First-principles data

ZrCuGeAs (P4/nmm) by r2SCAN meta-GGA => D(E) averaged from about 0.4 eV below to about 0.4 eV above E_F 0.158 states/eV per atom